Computed values

shorted capacitor of polar (Pca21) Hf0.5Zr0.5O2 (001) on Ti-ended TiN(111) and under Pd(111), 8 cation planes thick, ordered alloy, rock-salt TiN and fcc Pd strained to fit the film, abrupt single-domain model, polarization counted from cubic fluorite, at the bottom electrode
functional: LDA on r²SCAN+rVV10 geometries
remark: the same calculation in r2SCAN+rVV10 missed its lab check; the top electrode is strained by up to 5.4%; includes any change in the interface's bonding
Φ_n(P away from electrode) − Φ_n(P toward electrode): 0.69 eV

an adatom of F on free-standing monolayer WSe2 (2H) under 4% biaxial tension
functional: r²SCAN+rVV10
remark: not checked against measurements
formation energy for charge state q = 0, with F2 gas as the source: -0.72 eV

amorphous In-Ga-Zn oxide (In:Ga:Zn = 3:2:1), In atom (bonded to 6 O; 3.60 Å from the defect) at an O vacancy holding one H (charge -1; as H on metal; the missing O was bonded to 2 In and 2 Ga; nearest metals Ga at 1.7 Å, Ga at 1.9 Å, In at 2.9 Å, In at 3.4 Å and In at 3.4 Å)
functional: r2SCAN
remark: not checked against measurements; a learned potential made the glass; it may ionize in a larger cell; metals trap two of the electrons, and in HSE06 such forms are almost never as stable as charge +1; includes a lasting rearrangement of the glass; without the cell's charged background, about 0.2 eV higher per unit of positive charge; with the core hole its sign may differ
initial-state contribution to the In 1s binding energy shift from the average over In atoms in the defect-free film: 0.52 eV
In 1s binding energy shift without final-state effects, relative to the same atom in the absence of the defect: 0.12 eV

diffusion of the pair of substitutional Ti and a vacancy on Al sites along the Σ3 (112)[1-10] symmetric tilt grain boundary in L12 Al3Sc
functional: PBEsol
remark: not checked against measurements; not relaxed in its magnetic state
minimum migration barrier over directions, relative to the bulk value: 1.06 eV
migration barrier in the easiest direction minus the bulk's, plus the segregation energy: -0.35 eV

bare monoclinic HfO2(001), surface O atom (bonded to 2 Hf, and to Hf of the adsorbate; 0.2 Å above the adsorbate-free surface's top heavy atom) beside intact adsorbed HfCl4, coverage 0.95 per nm²
functional: r²SCAN ΔSCF on r²SCAN+rVV10 geometries
remark: its lab check passed, but had no case like this; the surface is metastable, as it has a lower form; partly dissociated, with a bond stretched by over 18%; a bond of the surface opens
O 1s core ionization energy (relative to the vacuum level of the surface with no adsorbate, calibrated using one experimental peak): 536.14 eV
O 1s core-level shift with respect to the substrate line: 0.09 eV
O 1s CLS in the initial-state approximation, relative to the substrate peak: -0.05 eV
O 1s final-state shift vs. the substrate line: 0.14 eV

zinc-blende gallium(III) phosphide (space group F-43m), Si on the P site, charge 0, spin 1/2, about Cs symmetry, nucleus: Si with 4 Ga at 2.36 to 2.45 Å, part of the defect and with the most spin
functional: HSE06
remark: probably depends on the cell's size; sensitive to the k-mesh; the isotropic part lacks core polarization
²⁹Si principal hyperfine coupling constant (smallest in magnitude): 28.6 MHz
intermediate-magnitude principal value of the ²⁹Si hyperfine tensor: 29.0 MHz
²⁹Si principal hyperfine coupling constant of largest magnitude: -60.9 MHz

bare RuO2(110), ordered monolayer of the phosphonic acid C4H11O3P (R-PO(OH)2 → RPO3H* + H*, R = butyl, H* on a surface anion), 3.4 molecules per nm², 2 per cell
functional: optB88-vdW on rev-vdW-DF2 geometries
remark: not checked against measurements; r2SCAN+rVV10's magnetism here may be an artefact; a proton has passed between the heads, so the equation gives their average form; without spin, though the layer may be magnetic
monolayer formation energy per molecule from the uncoated substrate and the vapor (negative values favorable): -3.56 eV

amorphous oxide of Ga and Zn in the atomic ratio 1:5, O atom (bonded to 3 Ga; 3.57 Å from the defect) at an O vacancy holding one H (charge -1; as H on metal; the missing O was bonded to 1 Ga and 3 Zn; nearest metals Ga at 1.6 Å, Zn at 1.8 Å, Zn at 2.1 Å, Zn at 2.7 Å and Ga at 3.2 Å)
functional: LAK on r²SCAN geometries
remark: such values missed their lab check; a learned potential made the glass; metals trap two of the electrons, and in HSE06 such forms are almost never as stable as charge +1
C_Q (e²qQ/h) of ¹⁷O: 4.28 MHz

amorphous In-Ga-Zn oxide (In:Ga:Zn = 2:3:1), O atom (of a hydroxyl; neighbours Ga at 1.90 Å (which has 5 O), In at 2.09 Å (6 O); H at 0.983 Å; 0.98 Å from the defect) at interstitial H (charge +1; as a hydroxyl; nearest metals Ga at 2.5 Å, Ga at 2.6 Å, Ga at 2.6 Å, Zn at 2.7 Å and In at 2.8 Å)
functional: r²SCAN with a full core hole
remark: such values missed their lab check; a learned potential made the glass
shift in the O K-edge absorption threshold with respect to the same atom without the defect: 2.25 eV
change in oxygen K-edge X-ray absorption centroid energy from that of the same atom without the defect: 1.31 eV

amorphous oxide of Ga and Zn in the atomic ratio 5:1, O atom (bonded to 3 Ga at 1.89 to 1.98 Å), defect-free, quenched sample 7
functional: r²SCAN with semicore states
remark: such values missed their lab check; a learned potential made the glass
C_Q (e²qQ/h) of ¹⁷O: 3.60 MHz

wz-AlN with O impurities on 6.25% of anion lattice sites, compensated by vacancies on 2.08% of cation lattice sites, (0001) film at +2% biaxial strain, Al47N45O3 cell, uniform polarization reversal through the layered hexagonal structure
functional: r²SCAN+rVV10
remark: not checked against measurements
energy barrier for polarization reversal: 260.4 meV per formula unit
E_reversed − E_initial (dopants fixed in place): 0.0 meV per formula unit

amorphous Ta2O5 with 4.7 OH groups/nm², surface O atom (bonded to 2 Ta; 2.0 Å below the adsorbate-free surface's top heavy atom) beside the adsorbed product of the step O-H* + O-AlEt2* → (O)2AlEt* + C2H6 (earlier: AlEt3 monomer binds at O-H and loses Et as C2H6), coverage 0.79 per nm²
functional: r²SCAN ΔSCF on r²SCAN+rVV10 geometries
remark: its lab check passed, but had no case like this; one small patch, and a learned potential made the glass; the surface is metastable, as it has a lower form; the product may have lower forms
O 1s core ionization energy (relative to the vacuum level of the surface with no adsorbate, calibrated using one experimental peak): 534.93 eV
O 1s core-level shift with respect to the substrate line: -0.30 eV
O 1s CLS in the initial-state approximation, relative to the substrate peak: -0.41 eV
O 1s final-state shift vs. the substrate line: 0.11 eV

Ru(0001)-(2×2)-O (hcp hollow, 1/4 ML), band of the C-C stretch of CH bonded to two C and Pt (mixed with the bend of CH bonded to two C and Pt; C-C stretch of CH3 bonded to C; the highest in wavenumber of 3 such; one mode per cell) at the reacting site after the step Pt(MeCp)Me3 → Pt(MeCp)Me2* + Me*, 1.0 nm² cell
functional: rev-vdW-DF2
remark: not checked against measurements; the product may have lower forms
per-cell infrared absorption intensity for light polarized normal to the surface: 12 km/mol

Zn2SnO4 (P4122):F_O 3.12%, 1.5×10²¹ cm⁻³, periodic array of neutral dopants, site beside 3 Zn and 1 Sn, at the undoped r2SCAN lattice, site symmetry 1, no spin-orbit coupling
functional: HSE06 on r²SCAN geometries
remark: this method missed its lab check; another form is close in energy, and other methods may prefer it
rigid-band blue shift of the absorption edge of the undoped host at the same electron density: 1.384 eV
rigid-band conductivity effective mass of the pure host at the same free-electron density: 0.454 mₑ
unscreened intraband plasma energy ħω_p of the dopant-free host with the Fermi level rigidly shifted to the same electron density: 2.17 eV

4H-silicon carbide (space group P63mc), C-site vacancy paired with a Si antisite on the C site, on the hexagonal site of C and the quasi-cubic site of C, net spin 0 μB at charge 0 and 1 μB at charge -1
functional: r2SCAN
total mass-weighted distortion ΔQ (0/-1): 1.56 amu^½ Å
max. atomic displacement, 0/-1: 0.13 angstrom

CH2CH2I adsorbed on Rh(111) precovered with 1.9 (Cp) per nm², 1.57 nm² cell
functional: optB88-vdW//rev-vdW-DF2
remark: the same calculation in rev-vdW-DF2 missed its lab check on clean surfaces; an adsorbed state may be short-lived
formation energy taking CH4(g), HI(g) and H2(g) as reference states: 0.65 eV

otherwise clean AlSb(110) surface, reaction CH3* → CH3(g) (desorption of a radical) at a surface Al atom, a neighbouring Sb bears nothing, 1.61 nm² cell
functional: r²SCAN+rVV10
Al-C interatomic distance before bond rupture: 1.96 angstrom

low-cristobalite SiO2 (101) facet terminated by single silanols at 4.9/nm², N atom (in ClH3NSi; bonded to 2 H and Si; accepting an H bond from O, donating an H bond to O) of the adsorbed product of the step O-SiHCl2* + NH3 → O-SiHCl(NH2)* + HCl (earlier: SiHCl3 binds at O-H and loses Cl as HCl), coverage 0.61 per nm²
functional: r²SCAN ΔSCF on r²SCAN+rVV10 geometries
remark: its lab check passed, but had no case like this; the product may have lower forms
N 1s core ionization energy (relative to the vacuum level of the surface with no adsorbate, calibrated using one experimental peak): 404.98 eV

AlSb (F-43m) with S on 6.25% of the Sb sites (1.1×10²¹ cm⁻³), periodic array of neutral dopants, at the undoped r2SCAN+rVV10 lattice, site symmetry -43m
functional: r2SCAN
remark: not checked against measurements
average distance from S to its nearest neighbors: 2.512 angstrom
S offset from the regular lattice position: 0.00 angstrom
mean undoped-host bond length at the substitution site: 2.667 angstrom

amorphous In-Zn oxide (In:Zn = 1:2), H atom (neighbours Zn at 1.71 Å (which has 3 O), In at 1.96 Å (5 O); nearest O at 2.69 and 2.70 Å) at an O vacancy holding one H (charge -1; as H on metal; the missing O was bonded to 2 In and 2 Zn; nearest metals Zn at 1.9 Å, In at 2.1 Å, In at 2.3 Å, Zn at 2.7 Å and Zn at 3.2 Å)
functional: HSE06 on r²SCAN geometries
remark: such values missed their lab check, which had only other elements; a learned potential made the glass; it may ionize in a larger cell; metals trap two of the electrons, and in HSE06 such forms are almost never as stable as charge +1
²H quadrupole coupling C_Q (eQV_zz/h): 0.069 MHz
EFG asymmetry parameter η: 0.06

Pt grown on Pt(111) by thermal MeCpPtMe3/N2O ALD, doses: 10 Pa for 2 s then 100 Pa for 10 s, with 5 s purges
functional: a mean-field microkinetic model on rev-vdW-DF2 (worse than guessing on published processes)
remark: this model missed its lab check; the model has no sink for the precursor's carbon, so any that stays limits growth; self-limited growth, with solid C favoured
net GPC (Pt, 300 °C): 0.26 atoms/nm²

amorphous In-Zn oxide (In:Zn = 5:1), O atom (neighbours Zn at 1.92 Å (which has 4 O), In at 2.04 Å (4 O), In at 2.04 Å (5 O); 2.53 Å from the defect) at interstitial H (charge -1; as H on metal; nearest metals In at 1.9 Å, In at 2.0 Å, In at 2.9 Å, Zn at 3.1 Å and Zn at 3.4 Å)
functional: r2SCAN
remark: not checked against measurements; a learned potential made the glass; usually not the lowest form at this charge; without the cell's charged background, about 0.2 eV higher per unit of positive charge; with the core hole its sign may differ
initial-state contribution to the O 1s binding energy shift from the average over O atoms in the defect-free film: -0.62 eV
O 1s binding energy shift without final-state effects, relative to the same atom in the absence of the defect: -1.07 eV

GaN in the flat-layer P6_3/mmc-type hexagonal structure (planarity imposed), with Mg on 12.5% and Sn on 12.5% of cation sites, stress-free, one quasi-random Ga36Mg6Sn6N48 cell
functional: r2SCAN
remark: not checked against measurements
a-axis length: 3.382 angstrom
c-axis lattice constant: 4.706 angstrom

2H-tungsten disulphide (space group P63/mmc), C on the S site, 2H polytype, at the measured lattice, charge -1, C3v symmetry, local vibrational mode: the 2nd highest of 2
functional: RPBE
wave number within the harmonic approximation: 608 cm⁻¹

surface reaction SiH2Br2* → SiHBr2* + H* over ZrSi2(021), Si-terminated, axes c < a < b
functional: rev-vdW-DF2
remark: this method missed its lab check
intrinsic activation energy of the surface step, from the adsorbed reactant: 0.10 eV
E_a,app (from the gas-phase reactant): -0.44 eV

SiO2 on the polar planes of Al0.25Ga0.75N, Ga atom (bonded to 3 N at 1.91 to 2.00 Å and 1 O at 1.94 Å; bonded to the added O; 1.2 Å into the Al0.25Ga0.75N from the interface at the N face (000-1) of Al0.25Ga0.75N) at an N dangling bond (backed by two Al and one Ga) with O in place of the N (charge 0; 1.0 Å into the Al0.25Ga0.75N from the interface at the N face (000-1) of Al0.25Ga0.75N) in a stack
functional: PBEsol ΔSCF on HSE06 geometries
remark: atoms' shifts narrowly missed their lab check; one small model of the interface
Ga 2p XPS chemical shift relative to the average binding energy inside defect-free Al0.25Ga0.75N: 0.80 eV
initial-state contribution to the Ga 2p core-level shift relative to the mean line position inside defect-free Al0.25Ga0.75N: 0.54 eV
final-state shift ΔE_fin(Ga 2p) relative to the defect-free Al0.25Ga0.75N interior mean: 0.26 eV

zinc-blende gallium(III) arsenide (space group F-43m), Te on the As site paired with Be on the Ga site, charge 0, atom: Te with 1 Be at 2.51 Å and 3 Ga at 2.67 Å, part of the defect
functional: PBEsol ΔSCF on r²SCAN geometries
remark: such values missed their lab check, which had only other elements; one k-point can split like atoms by about 0.3 eV
Te 3d core-level binding energy shift relative to substitutional Te on the As site in charge state +1: -0.31 eV

rutile (titania), O-site vacancy paired with Ga on the Ti site, charge 0, spin 1/2, about C1 symmetry, nucleus: O with 3 Ti at 1.86 to 2.02 Å, 2.02 Å from the atom with the most spin
functional: HSE06
remark: the defect's images may have set the spin's place
isotropic ¹⁷O hyperfine constant A_iso: 6.35 MHz
¹⁷O anisotropic hfi parameter (A∥ − a)/2: -2.90 MHz
integrated spin magnetization in the atom's Voronoi volume: 0.014 electrons
s-orbital spin population in the atom's PAW sphere: -0.001 electrons
atomic p spin population ρ_p (PAW sphere): -0.009 electrons

tantalum trialuminide (space group I4/mmm), D022 structure, in uniaxial strain normal to (110), lateral lattice held
functional: r2SCAN
length of the most stretched Ta–Al bond at 0% tensile strain: 2.710 angstrom
length of the most stretched Ta–Al bond at 1.2% tensile strain: 2.743 angstrom
length of the most stretched Ta–Al bond at 3% tensile strain: 2.792 angstrom
length of the most stretched Ta–Al bond at 6% tensile strain: 2.873 angstrom
length of the most stretched Ta–Al bond at 9% tensile strain: 2.954 angstrom
length of the most stretched Ta–Al bond at 12% tensile strain: 3.036 angstrom

LaF3(0001), ligand transfer F* + NbCl5 → Cl* + NbFCl4, which hands Cl to a top La atom (originally bonded to 9 F), 1.33 nm² cell
functional: r²SCAN+rVV10
d(Cl–La) of the new bond in the product: 3.10 angstrom

a-In–Ga–Zn–O with cation ratio In:Ga:Zn = 3:1:1, O atom (bonded to 4 In; 3.47 Å from the defect) at an O vacancy holding one H (charge +1; as H on metal; the missing O was bonded to 2 In and 2 Zn; nearest metals Zn at 1.7 Å, Zn at 1.8 Å, In at 2.5 Å, In at 2.7 Å and Zn at 3.6 Å)
functional: r2SCAN
remark: not checked against measurements; a learned potential made the glass; without the cell's charged background, about 0.2 eV higher per unit of positive charge; with the core hole its sign may differ
initial-state contribution to the O 1s binding energy shift from the average over O atoms in the defect-free film: 0.76 eV
O 1s binding energy shift without final-state effects, relative to the same atom in the absence of the defect: 0.15 eV

reaction TiCp2* + H* → Ti(Cp)* + CpH* on Si/Ti-terminated C54-TiSi2(131) (axes a < b < c)
functional: harmonic transition-state theory on optB88-vdW//rev-vdW-DF2
remark: the same calculation in rev-vdW-DF2 missed its lab check on barriers; only an estimate, as no saddle converged
log10 of the backward rate constant in site⁻¹ s⁻¹ at 300 °C and unit coverages: 2.7